Relaxed structures from a DFT study of a Si vacancy near the interface of SiO2 on Si(111)

They can include metastable forms and reference structures, such as a clean host or a free molecule. Learned potentials proposed many of the starting structures, and made any amorphous part.

A periodic cell (H6O85Si181, charge -3, net moment 1 μB), relaxed in HSE06:
272
Lattice="11.5491 0 0 0 13.3358 0 -0.2515 0.7446 30.4363" pbc="T T T"
Si 9.546 3.611 0.599
Si 7.614 0.222 0.714
Si 5.605 10.338 0.716
Si 9.584 10.272 0.719
Si 11.441 0.295 0.752
Si 3.782 0.397 0.832
Si 1.953 3.456 0.809
Si 0.021 6.89 0.775
Si 3.757 6.912 0.789
Si 1.847 10.28 0.76
Si 5.69 3.597 0.895
Si 7.623 6.845 0.9
Si 7.59 9.166 1.384
Si 7.663 2.47 1.493
Si 11.453 2.513 1.523
Si 3.752 9.148 1.541
Si 11.486 9.133 1.521
Si 1.85 12.524 1.483
Si 5.675 12.525 1.546
Si 9.542 12.488 1.544
Si 1.883 5.718 1.558
Si 9.61 5.786 1.552
Si 5.672 5.813 1.659
Si 3.822 2.502 1.81
Si 7.621 9.156 3.787
Si 7.674 2.487 3.891
Si 11.444 2.51 3.916
Si 1.828 5.748 3.937
Si 9.586 5.767 3.923
Si 3.774 9.143 3.888
Si 11.469 9.137 3.872
Si 1.844 12.506 3.856
Si 5.694 12.502 3.9
Si 9.547 12.533 3.916
Si 5.726 5.795 4
Si 3.79 2.487 4.097
Si 1.846 8.009 4.636
Si 9.533 8.024 4.63
Si 7.627 11.363 4.63
Si 11.468 11.371 4.634
Si 1.814 1.371 4.709
Si 5.75 1.372 4.722
Si 5.712 8.052 4.659
Si 3.759 11.379 4.657
Si 9.554 1.407 4.811
Si 3.777 4.729 4.76
Si 7.675 4.678 4.798
Si 11.453 4.676 4.844
Si 1.849 8.02 6.986
Si 5.723 8.041 7.009
Si 9.546 8.014 7.002
Si 3.769 11.387 7.016
Si 7.63 11.363 6.987
Si 11.473 11.377 6.986
Si 1.811 1.374 7.063
Si 5.749 1.373 7.062
Si 3.782 4.695 7.074
Si 9.548 1.563 7.219
Si 7.837 4.592 7.205
Si 11.303 4.604 7.238
Si 1.838 10.245 7.75
Si 7.677 0.239 7.78
Si 11.418 0.247 7.795
Si 3.777 0.281 7.789
Si 1.822 3.625 7.794
Si 5.757 3.626 7.764
Si -0.062 6.895 7.766
Si 3.784 6.933 7.771
Si 7.62 6.881 7.776
Si 9.554 10.244 7.762
Si 5.701 10.264 7.772
Si 9.564 3.572 8.895
Si 7.616 0.276 10.119
Si 11.461 0.283 10.141
Si 1.824 3.561 10.13
Si 5.768 3.56 10.098
Si 3.784 6.912 10.116
Si 7.676 6.917 10.133
Si 11.445 6.929 10.117
Si 1.832 10.247 10.101
Si 5.705 10.268 10.126
Si 9.555 10.273 10.128
Si 3.776 0.275 10.154
Si 7.843 2.563 10.626
Si 11.264 2.594 10.614
Si 9.573 5.608 10.653
Si 3.806 2.535 10.86
Si 1.841 5.804 10.864
Si 5.717 5.792 10.862
Si -0.088 9.136 10.921
Si 3.766 9.143 10.852
Si 7.634 9.148 10.89
Si 1.831 12.466 10.863
Si 5.708 12.486 10.909
Si 9.524 12.495 10.916
Si 7.698 2.488 13.022
Si 11.415 2.519 13.005
Si 9.58 5.812 13.04
Si 3.814 2.533 13.195
Si 1.866 5.812 13.223
Si 5.697 5.79 13.221
Si 3.761 9.16 13.191
Si 7.643 9.169 13.245
Si 1.827 12.455 13.201
Si -0.107 9.134 13.292
Si 5.704 12.498 13.267
Si 9.503 12.5 13.286
Si 1.829 1.409 13.729
Si 7.687 4.687 13.845
Si 5.764 1.437 13.921
Si -0.086 4.696 13.924
Si 5.695 8.04 13.905
Si 9.568 1.422 14.006
Si 1.862 8.031 14.011
Si 9.508 7.971 14.05
Si 3.765 11.368 13.996
Si 11.421 11.375 14.029
Si 3.765 4.73 14.123
Si 7.59 11.36 14.137
Si 1.899 1.371 16.021
Si 7.693 4.665 16.172
Si 5.686 8.049 16.223
Si 5.737 1.43 16.275
Si -0.035 4.707 16.285
Si 3.731 11.358 16.342
Si 9.602 1.423 16.411
Si 1.878 8.042 16.367
Si 11.367 11.371 16.386
Si 9.467 7.951 16.464
Si 3.767 4.737 16.566
Si 7.54 11.339 16.553
Si 3.79 13.625 16.924
Si 0.062 13.639 16.999
Si 1.804 3.459 17.087
Si 5.8 3.652 17.096
Si 7.444 6.791 17.104
Si -0.052 6.921 17.107
Si 1.758 10.282 17.061
Si 7.617 13.651 17.109
Si 9.607 3.682 17.175
Si 5.552 10.162 17.238
Si 3.85 7.051 17.266
Si 9.476 10.174 17.264
H 3.729 13.707 18.404
O 0.537 0.471 18.592
O 7.461 0.518 18.75
O 1.533 2.999 18.682
O 6.118 3.884 18.721
O 6.912 6.465 18.67
O 1.643 10.306 18.703
O 9.726 3.9 18.83
O 4.144 7.438 18.883
O 5.256 9.849 18.866
O 9.513 9.996 18.93
Si 0.168 6.806 19.431
Si 1.202 1.638 19.487
Si 6.558 5.172 19.599
H 1.213 5.831 19.825
Si 4.547 8.723 19.814
O 10.271 6.25 20.019
O 0.613 8.261 20.071
Si 1.619 9.541 20.108
Si 8.03 13.306 20.131
O 2.538 1.102 20.237
Si 9.518 4.809 20.157
O 7.955 11.699 20.154
O 9.55 13.785 20.34
O 7.926 4.905 20.419
Si 8.892 10.4 20.356
O 3.148 9.185 20.491
O 0.148 1.897 20.688
O 5.329 5.368 20.665
O 7.99 9.248 21.04
O 5.533 8.493 21.116
O 1.118 10.61 21.208
O 7.199 0.562 21.355
Si 10.667 0.884 21.405
O 10.055 10.714 21.418
O 4.748 1.398 21.55
O 10.102 4.134 21.493
Si 3.15 1.469 21.672
O -0.131 12.884 21.913
Si 6.719 9.141 22.03
Si -0.109 11.272 21.994
O 2.702 2.964 22.116
Si 5.203 5.493 22.269
Si 6.029 0.89 22.372
O 10.058 1.762 22.633
O 1.427 6.848 22.589
O 6.322 10.59 22.632
O 6.65 6.054 22.69
Si 10.422 3.339 22.84
O 3.966 6.432 22.776
O 2.628 13.784 22.829
H 0.641 7.258 22.945
O 5.114 4.09 23.071
O 0.412 3.476 23.221
O 5.613 12.954 23.241
O 6.567 1.988 23.412
O 7.127 8.368 23.419
Si 1.973 3.399 23.499
O 0.023 10.829 23.534
Si 2.571 6.347 23.618
Si 6.056 11.562 23.885
Si 7.039 6.868 24.01
O 9.668 3.979 24.105
O 2.447 4.81 24.059
Si 5.972 3.27 24.164
Si 2.259 0.71 24.391
O 2.32 2.301 24.633
O 8.433 6.299 24.634
O 0.75 13.592 24.682
O 7.213 4.045 24.815
O 4.818 11.073 24.792
O 7.331 11.764 24.877
H 9.858 13.128 24.929
O 2.37 7.136 25.03
Si 0.723 10.58 24.954
O 2.301 10.892 24.955
Si 8.643 4.732 25.071
O 5.822 6.63 25.072
O 0.6 9.02 25.297
O 3.309 13.26 25.334
O 4.999 2.878 25.389
Si 3.55 11.678 25.585
Si 11.12 13.066 25.662
O 0 11.537 26.033
Si 1.468 7.93 26.115
Si 7.527 11.964 26.481
O 9.101 4.625 26.615
Si 5.74 6.285 26.66
O 8.927 11.287 26.929
O 7.49 13.521 26.893
Si 5.083 3.269 26.96
O 5.797 4.722 27.045
O 0.328 7.14 26.973
O 11.01 13.946 26.994
O 7.037 7.044 27.196
O 2.46 8.571 27.218
O 3.767 11.464 27.174
O 4.365 6.817 27.276
O 6.347 11.215 27.252
O 3.638 3.337 27.645
O 5.921 2.137 27.727
O 8.487 2.398 27.786
O 10.934 3.138 27.8
O 10.624 9.374 27.826
Si 9.422 3.693 27.913
Si 7.299 1.354 27.999
O 1.583 1.794 27.96
Si 5.004 10.838 28.028
Si -0.011 1.662 28.091
O 9.466 7.05 28.096
Si 10.903 7.787 28.11
Si 3.747 8.071 28.069
O 4.852 9.238 28.06
Si 9.307 10.275 28.138
Si 7.975 7.625 28.342
O 8.072 9.235 28.291
Si 2.696 2.651 28.761
O 9.222 4.397 29.355
O 7.317 0.78 29.495
O 11.099 1.107 29.532
O 9.466 11.115 29.495
O 5.082 11.37 29.531
O 1.98 3.819 29.636
O -0.004 7.599 29.564
O 3.387 7.648 29.565
O 3.521 1.584 29.659
O 7.301 7.21 29.722
H 1.607 10.993 29.702
H 5.3 4.349 29.846

A periodic cell (H6O85Si181, charge +1, net moment 1 μB), relaxed in HSE06:
272
Lattice="11.5491 0 0 0 13.3358 0 -0.2515 0.7446 30.4363" pbc="T T T"
Si 9.518 3.595 0.567
Si 7.583 0.193 0.67
Si 11.421 0.268 0.712
Si -0.003 6.874 0.747
Si 9.565 10.245 0.69
Si 1.825 10.256 0.736
Si 5.58 10.317 0.689
Si 3.757 0.376 0.797
Si 1.93 3.435 0.77
Si 3.719 6.894 0.766
Si 5.651 3.579 0.852
Si 7.596 6.825 0.871
Si 7.565 9.144 1.346
Si 7.624 2.447 1.422
Si 1.827 12.501 1.446
Si 11.431 2.491 1.47
Si 1.844 5.69 1.538
Si 9.586 5.771 1.514
Si 3.727 9.127 1.516
Si 11.466 9.113 1.499
Si 5.646 12.502 1.512
Si 9.517 12.462 1.49
Si 5.638 5.792 1.614
Si 3.794 2.481 1.774
Si 7.592 9.127 3.744
Si 7.617 2.449 3.807
Si 11.448 9.115 3.847
Si 1.823 12.475 3.817
Si 9.52 12.466 3.849
Si 11.432 2.475 3.852
Si 1.789 5.731 3.918
Si 5.659 5.79 3.95
Si 9.554 5.766 3.874
Si 3.746 9.117 3.863
Si 5.662 12.47 3.861
Si 3.759 2.466 4.059
Si 9.52 1.358 4.646
Si 7.623 4.657 4.649
Si 1.817 7.987 4.621
Si 5.688 8.034 4.634
Si 9.507 8.013 4.6
Si 7.594 11.33 4.587
Si 3.733 11.351 4.629
Si 11.45 11.35 4.605
Si 1.792 1.34 4.665
Si 5.71 1.339 4.674
Si 3.729 4.701 4.732
Si 11.393 4.634 4.786
Si 7.603 11.301 6.939
Si 1.81 1.333 7.017
Si 5.703 1.335 7.01
Si 9.497 1.338 7.02
Si 3.703 4.705 7.046
Si 7.598 4.659 7.027
Si 1.82 7.99 6.969
Si 5.691 8.021 6.985
Si 9.523 8.01 6.97
Si 3.746 11.342 6.986
Si 11.45 11.343 6.96
Si 11.318 4.606 7.202
Si 5.643 3.582 7.732
Si 1.812 10.221 7.746
Si 7.604 13.501 7.738
Si 3.759 0.234 7.771
Si 11.431 0.222 7.766
Si 1.788 3.557 7.797
Si 3.757 6.929 7.777
Si 7.607 6.901 7.777
Si 11.441 6.894 7.78
Si 5.681 10.238 7.764
Si 9.534 10.233 7.758
Si 9.331 3.439 8.113
Si 5.809 3.632 10.049
Si 3.804 0.273 10.129
Si 7.665 0.274 10.066
Si 1.933 3.626 10.122
Si 7.647 6.932 10.131
Si -0.026 6.959 10.123
Si 3.804 6.956 10.117
Si 1.841 10.259 10.093
Si 5.732 10.282 10.112
Si 9.569 10.264 10.119
Si 11.437 13.553 10.115
Si 7.908 2.591 10.522
Si 3.904 2.511 10.879
Si 1.896 5.845 10.927
Si 5.721 5.824 10.904
Si 9.61 5.914 10.924
Si 3.791 9.189 10.879
Si 7.657 9.169 10.919
Si 1.875 12.479 10.884
Si 5.745 12.508 10.914
Si 0.184 2.357 10.99
Si -0.067 9.169 10.958
Si 9.521 12.475 10.956
Si 7.817 2.563 12.984
Si 3.884 2.582 13.209
Si 9.62 5.886 13.244
Si 3.793 9.195 13.214
Si 1.851 12.469 13.22
Si -0.075 2.548 13.268
Si 5.725 5.826 13.257
Si 1.925 5.852 13.279
Si -0.071 9.162 13.326
Si 7.666 9.193 13.274
Si 5.745 12.526 13.268
Si 9.526 12.506 13.321
Si 1.949 1.402 13.782
Si 5.851 1.473 13.877
Si 7.71 4.725 13.891
Si 5.721 8.075 13.941
Si -0.013 4.769 14.039
Si 3.804 11.404 14.02
Si 9.584 1.415 14.074
Si 1.9 8.075 14.054
Si -0.097 11.401 14.065
Si 3.814 4.758 14.179
Si 9.54 8.064 14.151
Si 7.611 11.383 14.178
Si 1.951 1.401 16.072
Si 5.807 1.475 16.245
Si 7.727 4.687 16.21
Si 5.714 8.078 16.254
Si 0.014 4.755 16.382
Si 1.909 8.076 16.404
Si 3.764 11.398 16.369
Si 11.393 11.393 16.418
Si 9.628 1.45 16.471
Si 9.499 7.98 16.54
Si 3.808 4.764 16.619
Si 7.567 11.363 16.593
Si 3.866 13.668 16.922
Si 0.099 13.659 17.016
Si 1.849 3.486 17.143
Si 5.841 3.676 17.127
Si 7.467 6.815 17.137
Si 1.79 10.318 17.093
Si 7.643 13.674 17.143
Si 9.642 3.717 17.221
Si -0.011 6.97 17.176
Si 3.879 7.085 17.3
Si 5.576 10.191 17.269
Si 9.504 10.201 17.31
H 3.854 0.473 18.399
O 0.577 0.493 18.588
O 1.569 3.007 18.709
O 6.169 3.887 18.736
O 6.921 6.468 18.674
O 1.663 10.337 18.719
O 7.447 0.55 18.761
O 9.745 3.94 18.856
O 4.158 7.473 18.897
O 5.263 9.875 18.873
O 9.55 9.997 18.951
Si 1.223 1.645 19.526
Si 0.197 6.848 19.507
Si 6.577 5.183 19.636
Si 4.56 8.755 19.847
H 1.24 5.866 19.875
O 10.283 6.293 20.028
O 0.63 8.313 20.103
Si 1.634 9.594 20.146
O 7.974 11.706 20.088
Si 8.033 13.313 20.142
O 2.554 1.089 20.248
Si 9.543 4.847 20.199
O 9.55 13.809 20.323
O 7.95 4.937 20.441
Si 8.903 10.416 20.375
O 3.163 9.227 20.506
O 0.14 1.912 20.684
O 5.33 5.377 20.66
O 7.998 9.265 21.043
O 5.552 8.505 21.119
O 1.125 10.675 21.216
Si 10.649 0.911 21.415
O 10.06 10.75 21.425
O 7.199 13.856 21.374
O 4.761 1.388 21.548
O 10.149 4.178 21.513
Si 3.165 1.456 21.694
O -0.146 12.921 21.932
Si 6.73 9.161 22.046
Si -0.11 11.31 22.02
O 2.703 2.95 22.122
Si 5.191 5.507 22.274
Si 6.033 0.885 22.389
O 10.024 1.798 22.62
O 1.392 6.826 22.592
O 6.319 10.616 22.613
O 6.635 6.085 22.683
O 3.942 6.439 22.753
O 2.637 13.768 22.839
Si 10.431 3.359 22.863
H 0.62 7.245 22.972
O 5.115 4.098 23.06
O 0.42 3.443 23.246
O 5.606 12.969 23.278
O 6.587 2.004 23.393
O 7.126 8.391 23.432
Si 1.985 3.385 23.514
O 0.015 10.839 23.544
Si 2.555 6.34 23.611
Si 6.044 11.56 23.889
Si 7.027 6.887 24.014
Si 5.977 3.276 24.148
O 9.676 4.013 24.114
O 2.454 4.803 24.059
Si 2.262 0.699 24.401
O 2.34 2.289 24.644
O 8.418 6.319 24.643
O 0.746 13.593 24.68
O 7.208 4.061 24.804
O 4.811 11.053 24.79
O 7.325 11.737 24.876
H 9.851 13.102 24.9
O 2.359 7.137 25.019
Si 0.712 10.573 24.965
O 2.292 10.867 24.955
Si 8.632 4.752 25.068
O 5.8 6.636 25.063
O 0.573 9.012 25.304
O 3.3 13.239 25.347
O 5.005 2.869 25.37
Si 3.539 11.656 25.579
Si 11.108 13.056 25.642
O -0.003 11.537 26.043
Si 1.452 7.92 26.103
Si 7.515 11.941 26.473
O 9.077 4.624 26.618
Si 5.721 6.278 26.646
Si 5.077 3.262 26.935
O 8.917 11.268 26.927
O 7.476 13.502 26.879
O 5.785 4.716 27.038
O 0.321 7.117 26.966
O 10.97 13.948 26.97
O 7.016 7.043 27.188
O 2.439 8.56 27.219
O 3.754 11.433 27.171
O 4.349 6.8 27.282
O 6.345 11.189 27.264
O 3.629 3.326 27.624
O 5.909 2.133 27.721
O 8.479 2.379 27.805
O 10.92 3.138 27.812
O 10.616 9.353 27.826
O 1.561 1.777 27.946
Si 9.404 3.683 27.895
Si 7.281 1.338 27.97
Si 4.991 10.815 28.015
Si -0.035 1.652 28.059
O 9.452 7.029 28.1
Si 10.89 7.764 28.088
Si 3.724 8.054 28.06
O 4.832 9.216 28.105
Si 9.299 10.254 28.122
Si 7.961 7.609 28.327
O 8.066 9.218 28.322
Si 2.68 2.638 28.72
O 9.199 4.392 29.347
O 7.285 0.747 29.471
O 11.084 1.085 29.51
O 9.469 11.097 29.487
O 5.059 11.365 29.526
O 3.498 1.577 29.644
O 1.971 3.807 29.615
O -0.019 7.576 29.555
O 3.344 7.616 29.561
O 7.285 7.175 29.712
H 1.583 10.963 29.682
H 5.244 4.345 29.809

A periodic cell (H6O85Si181, charge +2), relaxed in HSE06:
272
Lattice="11.5491 0 0 0 13.3358 0 -0.2515 0.7446 30.4363" pbc="T T T"
Si 9.547 3.617 0.558
Si 7.61 0.209 0.659
Si 11.447 0.283 0.697
Si 0.029 6.898 0.736
Si 3.757 6.923 0.746
Si 1.853 10.276 0.722
Si 5.603 10.338 0.679
Si 9.589 10.263 0.676
Si 3.783 0.393 0.787
Si 1.962 3.452 0.753
Si 5.682 3.599 0.842
Si 7.62 6.853 0.858
Si 7.588 9.17 1.34
Si 7.653 2.465 1.411
Si 11.462 2.506 1.447
Si 1.854 12.519 1.435
Si 1.891 5.715 1.498
Si 9.612 5.799 1.489
Si 11.493 9.136 1.484
Si 3.754 9.15 1.509
Si 5.673 12.523 1.503
Si 9.544 12.479 1.478
Si 5.67 5.812 1.602
Si 3.825 2.501 1.761
Si 7.618 9.16 3.738
Si 7.648 2.469 3.798
Si 11.478 2.49 3.824
Si 9.59 5.803 3.845
Si 11.479 9.14 3.83
Si 1.852 12.493 3.804
Si 9.55 12.48 3.835
Si 1.872 5.774 3.863
Si 5.694 5.818 3.935
Si 3.777 9.148 3.852
Si 5.691 12.495 3.853
Si 3.794 2.486 4.046
Si 9.559 1.379 4.616
Si 7.664 4.684 4.62
Si 1.851 8.018 4.603
Si 9.534 8.045 4.581
Si 5.715 8.061 4.623
Si 3.763 11.378 4.624
Si 7.62 11.362 4.592
Si 11.48 11.37 4.597
Si 1.83 1.356 4.653
Si 5.743 1.361 4.669
Si 3.78 4.717 4.725
Si 11.476 4.683 4.662
Si 9.547 8.047 6.949
Si 7.632 11.35 6.95
Si 11.479 11.358 6.949
Si 9.561 1.339 7
Si 1.84 1.351 7.004
Si 5.725 1.355 7.008
Si -0.038 4.71 7.035
Si 3.786 4.723 7.045
Si 7.643 4.707 7.01
Si 1.866 8.031 6.952
Si 5.71 8.057 6.974
Si 3.772 11.371 6.982
Si 9.576 3.571 7.733
Si 11.48 6.95 7.741
Si 1.842 10.248 7.745
Si 7.633 0.226 7.756
Si 11.473 0.225 7.776
Si 3.781 0.254 7.778
Si 1.871 3.575 7.779
Si 5.718 3.587 7.752
Si 3.786 6.948 7.774
Si 7.629 6.942 7.754
Si 5.705 10.271 7.764
Si 9.556 10.261 7.755
Si 11.42 0.249 10.121
Si 3.778 0.26 10.139
Si 1.826 3.604 10.113
Si 5.728 3.644 10.081
Si -0.022 6.933 10.089
Si 7.59 6.924 10.107
Si 3.774 6.954 10.113
Si 1.824 10.258 10.093
Si 5.71 10.257 10.114
Si 9.56 10.257 10.117
Si 7.655 13.55 10.096
Si 7.556 2.407 10.916
Si 3.803 2.499 10.899
Si 11.445 2.476 10.86
Si 1.88 5.815 10.925
Si 5.676 5.828 10.934
Si 9.568 6.013 10.945
Si 3.764 9.177 10.888
Si 7.651 9.165 10.932
Si 1.834 12.48 10.889
Si 5.71 12.479 10.944
Si -0.089 9.154 10.96
Si 9.533 12.461 10.977
Si 7.701 2.493 13.241
Si 11.414 2.524 13.201
Si 3.812 2.563 13.233
Si 3.758 9.173 13.222
Si 1.819 12.456 13.225
Si 1.881 5.831 13.279
Si 5.674 5.815 13.285
Si 9.582 5.821 13.259
Si -0.097 9.135 13.329
Si 7.634 9.17 13.285
Si 5.711 12.49 13.299
Si 9.499 12.482 13.343
Si 1.864 1.392 13.789
Si 7.647 4.718 13.948
Si 5.714 1.41 13.997
Si -0.043 4.719 14.039
Si 5.686 8.062 13.961
Si 3.761 11.377 14.031
Si 9.575 1.379 14.132
Si 1.87 8.047 14.064
Si 9.509 8.038 14.143
Si 11.428 11.377 14.078
Si 3.764 4.74 14.2
Si 7.587 11.359 14.203
Si 1.902 1.379 16.079
Si 5.727 1.437 16.347
Si 7.692 4.673 16.257
Si 5.686 8.06 16.274
Si -0.021 4.732 16.384
Si 1.878 8.051 16.413
Si 3.731 11.368 16.376
Si 11.368 11.372 16.431
Si 9.603 1.421 16.52
Si 9.475 7.948 16.54
Si 3.767 4.75 16.639
Si 7.539 11.341 16.619
Si 3.783 13.623 16.974
Si 1.762 10.29 17.102
Si 0.071 13.634 17.054
Si 1.812 3.463 17.15
Si 5.797 3.662 17.161
Si 9.616 3.695 17.244
Si 7.439 6.803 17.166
Si -0.038 6.942 17.185
Si 7.606 13.653 17.175
Si 3.849 7.07 17.319
Si 5.545 10.173 17.285
Si 9.482 10.175 17.315
H 3.719 13.717 18.451
O 0.574 0.463 18.614
O 1.533 2.991 18.713
O 6.903 6.472 18.704
O 1.653 10.316 18.725
O 7.421 0.539 18.789
O 6.138 3.89 18.759
O 9.73 3.93 18.87
O 4.135 7.463 18.91
O 5.232 9.864 18.885
O 9.54 9.952 18.95
Si 1.21 1.632 19.545
Si 0.172 6.836 19.523
Si 6.557 5.182 19.662
H 1.216 5.853 19.886
Si 4.538 8.743 19.867
O 10.256 6.287 20.035
O 0.605 8.303 20.103
O 7.982 11.685 20.064
Si 9.525 4.837 20.217
Si 1.614 9.58 20.159
Si 8.027 13.291 20.158
O 2.553 1.098 20.256
O 9.539 13.803 20.329
Si 8.898 10.392 20.375
O 7.933 4.92 20.455
O 3.14 9.208 20.523
O 0.126 1.902 20.697
O 5.309 5.38 20.678
O 7.982 9.253 21.043
O 5.537 8.505 21.132
O 1.111 10.671 21.218
Si 10.633 0.902 21.429
O 10.052 10.733 21.423
O 7.198 13.806 21.401
O 4.769 1.387 21.542
O 10.145 4.171 21.523
Si 3.174 1.464 21.699
O -0.165 12.911 21.942
Si -0.124 11.301 22.027
O 2.718 2.96 22.125
Si 6.718 9.166 22.054
Si 5.185 5.515 22.293
Si 6.031 0.88 22.399
O 10.008 1.793 22.63
O 1.385 6.844 22.599
O 6.314 10.627 22.611
O 6.634 6.097 22.68
O 3.936 6.446 22.763
O 2.644 13.775 22.84
Si 10.434 3.35 22.872
H 0.609 7.25 22.988
O 5.117 4.107 23.08
O 0.426 3.416 23.238
O 5.586 12.979 23.301
O 6.599 2.012 23.38
O 7.121 8.402 23.44
Si 1.99 3.387 23.516
O 0.006 10.832 23.55
Si 2.547 6.348 23.616
Si 6.041 11.566 23.893
Si 7.033 6.894 24.012
Si 5.994 3.277 24.15
O 9.697 4.019 24.125
O 2.437 4.811 24.06
Si 2.271 0.705 24.403
O 2.355 2.295 24.648
O 8.428 6.327 24.634
O 0.752 13.603 24.674
O 7.226 4.063 24.803
O 4.817 11.048 24.8
O 7.33 11.748 24.869
H 9.857 13.11 24.893
O 2.367 7.144 25.023
Si 0.715 10.579 24.968
O 2.294 10.873 24.951
Si 8.646 4.762 25.066
O 5.809 6.635 25.061
O 0.577 9.019 25.311
O 3.305 13.243 25.349
O 5.031 2.857 25.375
Si 3.542 11.66 25.579
Si 11.114 13.066 25.635
O 0.004 11.55 26.044
Si 1.464 7.931 26.104
Si 7.53 11.966 26.462
O 9.092 4.645 26.618
Si 5.737 6.281 26.643
Si 5.098 3.265 26.934
O 8.93 11.289 26.916
O 7.503 13.528 26.864
O 5.803 4.72 27.038
O 0.335 7.126 26.97
O 10.976 13.965 26.96
O 7.034 7.046 27.181
O 2.456 8.575 27.214
O 3.757 11.444 27.173
O 4.366 6.807 27.279
O 6.359 11.231 27.267
O 3.646 3.333 27.615
O 5.927 2.144 27.736
O 8.497 2.401 27.811
O 10.94 3.154 27.811
O 10.629 9.369 27.818
O 1.576 1.782 27.94
Si 9.425 3.703 27.89
Si 7.304 1.353 27.964
Si -0.021 1.664 28.046
Si 3.751 8.074 28.039
Si 5.005 10.833 28.004
O 9.467 7.047 28.111
Si 10.904 7.781 28.083
O 4.865 9.232 28.075
Si 9.312 10.271 28.106
Si 7.973 7.628 28.314
O 8.076 9.238 28.303
Si 2.698 2.644 28.706
O 9.226 4.414 29.343
O 7.316 0.754 29.466
O 11.101 1.092 29.499
O 0.006 7.602 29.548
O 3.383 7.652 29.549
O 9.483 11.111 29.476
O 5.068 11.372 29.521
O 3.518 1.588 29.636
O 1.995 3.816 29.604
O 7.291 7.206 29.703
H 1.613 10.982 29.669
H 5.278 4.367 29.799
